| compound | space group | functional | electron effective mass [m0] |
|---|---|---|---|
| Sr2Te2S5 | P-1 | r²SCAN+rVV10 | 0.70 |
| monoclinic AgInMoO5 | C2/c | r2SCAN | 1.10 |
| monoclinic K2Mn3Br8 | C2/m | r²SCAN+U+rVV10 | 0.98 |
| Rb3LaCe2Se6 | C2/m | r²SCAN+rVV10 | 20.00 |
| trigonal RbPd2Se3 | P-3m1 | r²SCAN+rVV10 | 0.56 |
| KLi3GeO4 | P-1 | r2SCAN | 0.54 |
| triclinic Ca3Ga3N5 | P-1 | r2SCAN | 0.27 |
| orthorhombic CaSbO2I | Cmcm | r2SCAN | 0.78 |